First-principles data

| Formula | Space group | Theory | E_f [eV per atom] |
|---|---|---|---|
| lithium promethium thulium selenide Li4PmTm3Se8 | R-3m, #166 | r²SCAN | -1.95 |
| calcium tin bromide Ca5SnBr12 | C2/m, #12 | r2SCAN+rVV10 | -2.05 |